Crystal, Symmetry, Case, Theory, Surface energy [J/m2]
niobium monosulfide(0001), P-6m2, terminated by a half-occupied layer of S over Nb, r2SCAN meta-GGA, 1.1
lutetium pyrosilicate(0 1 0), C2/m, terminated by Lu over 2 O, r2SCAN meta-GGA, 1.5
NaCl-type lanthanum monotelluride(1 1 0), -, terminated by a half-occupied layer of LaTe over LaTe, r2SCAN+rVV10, 0.8
Fe2O12Se4Zn(0 1 0), Pc, terminated by 2 O over Se, r2SCAN+U, 0.5
Ba2Cd2Cu2S5(1 0 -1), C2/m, terminated by Cd over S, r2SCAN meta-GGA, 0.4
Mg4ZrAg, P4/mmm, "(101) surface, ending in Mg over Mg and ZrAg", r2SCAN meta-GGA, 1.2
ErCoSi, Pnma, "(001) surface, ending in Er over Si", r2SCAN meta-GGA, 1.9
BaF2O7Si2Y2(1 0 -3), P-1, terminated by a half-occupied layer of O over a half-occupied layer of O and F, r2SCAN meta-GGA, 0.8
tetragonal silver tantalate(1 0 0), -, terminated by O over AgTaO, r2SCAN meta-GGA, 1.1
filled skutterudite Co4Sb12Sn(1 1 0), -, terminated by a half-occupied layer of Co2Sb2 over 2 Sb, r2SCAN meta-GGA, 0.8
HgPSbSn3(1 0 -1), P21/m, terminated by Hg over Sn, r2SCAN+rVV10, 0.4
silver plumbite(2 0 -1), C2/c, terminated by a half-occupied layer of PbO2 over 2 Ag, r2SCAN meta-GGA, 0.8
H3LiNi(1 1 0), Pm-3m, terminated by a half-occupied layer of H over LiNiH, r2SCAN meta-GGA, 1.1
Rh2Al5, P63/mmc, "(10-10) surface, ending in half a plane of Al over Al", r2SCAN meta-GGA, 1.6
ordered TiGe0.5Si1.5(1 3 0), C2221, terminated by Ti2GeSi3 over Ti2GeSi3, r2SCAN meta-GGA, 1.7
bismuth scandate(1 0 0), C2/m, terminated by O over Bi, r2SCAN meta-GGA, 0.6
Bi2CaO6(10-11), P-31m, terminated by O over O and Bi, r2SCAN meta-GGA, 0.8
ordered Cd0.2Zn0.8O(1110), I-4m2, terminated by CdZn4O5 over CdZn4O5, r2SCAN meta-GGA, 1.1
AgSiY(10-10), P-62m, terminated by a half-occupied layer of AgSiY over Ag, r2SCAN meta-GGA, 1.5
Ba2O9V3(1 0 0), P21, terminated by O (out of 3 O) over 2 O (out of 3 O) and V, r2SCAN meta-GGA, 0.7
CrRhTi2(1 0 0), P4/mmm, terminated by a half-occupied layer of Ti over CrRh, r2SCAN meta-GGA, 2.5
C3H3F3NNaO3S(1 0 0), Pnma, terminated by HF over 2 F, r2SCAN+rVV10, 0.1
NaO3RbTi(1 0 -1), C2/c, terminated by O over RbNaTiO, r2SCAN meta-GGA, 0.7
Mg2Ti3O8, C2/m, "(31-1) surface, ending in O over O and TiO", r2SCAN meta-GGA, 0.8
TaW(3 1 0), C2/m, terminated by TaW over TaW, r2SCAN meta-GGA, 3.0
Ge3Pr2Zn6(10-10), P-62m, terminated by Ge over Pr, r2SCAN meta-GGA, 1.1
TiNiP, Pnma, "(210) surface, ending in P over Ti", r2SCAN meta-GGA, 1.6
In2MoO6(1 1 0), P42/mnm, terminated by O over 2 O, r2SCAN meta-GGA, 0.8
GaO6Sr2W(1 0 0), P21/c, terminated by a half-occupied layer of Ga over O, r2SCAN+U, 0.7
FeIr4(1 1 0), I4/m, terminated by a half-occupied layer of Fe over Ir, r2SCAN meta-GGA, 3.0
BFH4NO4P(1 1 0), P213, "terminated by H over H, a half-occupied layer of N2O2, 3 H and NH2BPO2F", r2SCAN meta-GGA, 0.5
Ca6As3P, P21/c, "(001) surface, ending in half a plane of Ca2As2 over 2 Ca, AsP, 2 Ca and Ca2As2", r2SCAN+rVV10, 1.1